Computed values

DFT-PBEsol gives MgCrPBr (space group Pmm2, #25) a crystal density of 3.198 g cm⁻³, a ⟨d$_{NN}$⟩ of 2.440 Å, an a-axis length of 3.785 Å, a unit-cell parameter b of 4.397 Å, a unit cell dimension c of 5.840 Å and a mean distance d$_{avg}$ of the 4 nearest atoms from the Cr site of 2.492 Å.
DFT-PBE predicts that TiTaRuCu (space group F-43m, #216) (ε$_{biax}$ = -2.4% in the (001) plane) has a crystal density of 10.76 g cm⁻³, a ⟨d$_{NN}$⟩ of 2.705 Å, a shortest Cu–neighbor distance in the first coordination shell of 2.705 Å, a longest Cu–X distance (X = first-shell neighbor) of 2.705 Å and a lattice strain Δd/d$_{0}$ of the (001) planes of 4.665 %.
DFT-PBEsol predicts that Ba$_{3}$HfZr$_{2}$O$_{9}$ (space group Cmmm, #65) has a crystal density of 6.970 g cm⁻³, a ⟨d$_{NN}$⟩ of 2.260 Å, an a-axis length of 5.906 Å, a unit-cell parameter b of 17.72 Å, a unit cell dimension c of 4.176 Å and a Ba-site bond distance averaged over the first neighbor shell of 2.953 Å.
DFT (LDA) predicts that GeTa$_{2}$C$_{2}$Sn (space group P3m1, #156) has a crystal density of 9.743 g cm⁻³, a ⟨d$_{NN}$⟩ of 2.154 Å, an a-axis length of 3.362 Å, a unit cell dimension c of 10.05 Å and a Ta-site bond distance averaged over the first neighbor shell of 2.034 Å.
DFT-PBEsol gives cubic Na3Sb (space group Fm-3m) a crystal density of 3.073 g cm⁻³, a ⟨d$_{NN}$⟩ of 3.223 Å, an a-axis length of 7.442 Å and a mean distance d$_{avg}$ of the 8 nearest atoms from the Sb site of 3.223 Å. In experiments on Na3Sb (P63/mmc), the density is 2.69 g/cm³ (X-ray density).
DFT (LDA) gives wurtzite MgTe a crystal density of 3.879 g cm⁻³, a ⟨d$_{NN}$⟩ of 2.763 Å, an a-axis length of 4.519 Å, a unit cell dimension c of 7.353 Å and a mean distance d$_{avg}$ of the 4 nearest atoms from the Mg site of 2.764 Å. In the lab, it shows a density of 3.85 g/cm³ (wurtzite) and a = 4.54, c = 7.39 Å (wurtzite, 298 K).
DFT-PBEsol predicts that Na$_{3}$LiGe$_{4}$ (space group Pnma, #62) has a crystal density of 3.281 g cm⁻³, a ⟨d$_{NN}$⟩ of 2.771 Å, an a-axis length of 7.130 Å, a unit-cell parameter b of 9.351 Å, a unit cell dimension c of 11.13 Å and a Na-site bond distance averaged over the first neighbor shell of 3.491 Å.
DFT (LDA) predicts that Na$_{2}$Cl$_{3}$ (space group R-3c, #167) has a crystal density of 2.344 g cm⁻³, a ⟨d$_{NN}$⟩ of 2.692 Å, an a-axis length of 7.305 Å, a unit cell dimension c of 14.01 Å and a mean distance d$_{avg}$ of the 6 nearest atoms from the Na site of 2.704 Å.
DFT-PBE gives MgZnO$_{2}$ (space group R-3m, #166) a crystal density of 5.118 g cm⁻³, a ⟨d$_{NN}$⟩ of 2.135 Å, an a-axis length of 3.040 Å, a unit cell dimension c of 14.80 Å and a minimum distance from Zn to any other atom of 2.167 Å.
rVV10 gives ScB$_{3}$N$_{4}$ (space group P-6m2, #187) a crystal density of 2.427 g cm⁻³, a ⟨d$_{NN}$⟩ of 1.663 Å, an a-axis length of 2.881 Å, a unit cell dimension c of 12.70 Å and a mean distance d$_{avg}$ of the 3 nearest atoms from the Sc site of 1.663 Å.
DFT (r2SCAN) predicts that rock salt ZrN (space group Fm-3m, #225) (ε$_{biax}$ = -1.2% in the (001) plane) has a crystal density of 7.377 g cm⁻³, a ⟨d$_{NN}$⟩ of 2.266 Å, a shortest N–neighbor distance in the first coordination shell of 2.266 Å, a longest N–X distance (X = first-shell neighbor) of 2.306 Å and a lattice strain Δd/d$_{0}$ of the (001) planes of 0.532 %. Experimentally, unstrained ZrN (fcc, Fm-3m) has a density of 7.09 g/cm³.
DFT-PBE gives Cd$_{2}$SSe (space group Cm, #8) (Cm ordering, 50% unlike pairs) a crystal density of 4.994 g cm⁻³, a ⟨d$_{NN}$⟩ of 2.600 Å, an a-axis length of 15.85 Å, a unit-cell parameter b of 4.293 Å, a unit cell dimension c of 10.21 Å and a β (conventional cell) of 105.3 degrees.